Simulation summary

Within HISS, Ti on Si's site with added H near the interface of nitrided SiO2 on the polar faces of 4H-SiC (3.1 Å from interface 1 into the 4H-SiC, Si-face (0001) 4H-SiC in contact with nitrided SiO$_{2}$) (remark: one site in one model; shallow levels aren't counted; its depth differs with its charge) is found to have an equilibrium charge state for E$_{F}$ = E$_{VBM}$ of 4H-SiC of 1 e and a stable charge q for a Fermi energy at the 4H-SiC conduction-band edge of -2 e.